Hf3ZrNi4Ga2Sb2 (C2) / DFT-r2SCAN (remark: doubtful) / electron band mass: 0.58 mₑ
SrAgO2 (C2/m) / DFT (LDA) / calculated E_gap: 0.7 eV
MnPd4Cu4 (I4/mmm), (100) surface, 7.9 Å film / DFT-PBEsol / mean density of states in a window of roughly ±0.2 eV centred on EF: 0.546 states/eV per atom / spin polarisation of the electronic states near the Fermi level: -3.89 % / largest local spin magnetic moment μ_spin: 3.677 μ_B
Sc4AlInN6 (Cmmm) / DFT (LDA) (remark: doubtful: it includes the strain energy of another functional's geometry) / formation enthalpy: -1.7 eV atom⁻¹
SnSi6CGe6 (P1), V_Si⁰ center (site 3 of 6), 28-atom cell, from the pure elements / r2SCAN+SOC (remark: doubtful: it includes the strain energy of another functional's geometry) / formation energy: 1.4 eV
NaMgIrH6 (F-43m), V_H⁰ center, 36-atom cell / DD-r2SCANH / calculated HOMO-LUMO energy gap ΔEHL: 2.034 eV / total spin magnetic moment of the cell: 1 μ_B / largest local spin magnetic moment μ_spin: 0.363 μ_B
La2AsSb (P4/mmm), (110) surface, 12.6 Å film / DFT-HSE06 / calculated E_gap: 0.0 eV
chalcopyrite cadmium silicon diarsenide, Se_Cd center, 1 in 10 / DFT-r2SCAN / calculated largest energy gap near the Fermi level: 1.114 eV / calculated HOMO-LUMO energy gap ΔEHL: 1.114 eV; vs observed: undoped CdSiAs2 (chalcopyrite, I-42d): band gap = 1.55 eV (298 K, direct)